Calculated properties

compound, theory, remark, E_max(proposed path) − E(gas-phase reactant) [eV]
the reaction Ir(C2H4)2(Cp)* → Ir(cyclo[CCHCHCHCH])(C2H4)2* + H* on Ir(111), RPBE//rev-vdW-DF2, "the barrier may be too low, as DFT didn't follow the whole path; no saddle, as the path falls straight to the products", 0.68